First-principles data

* orthorhombic Y4CSe2 (Cmmm): OFR2 electronic density of states near the Fermi level (within about 0.4 eV) 0.580 states/eV per atom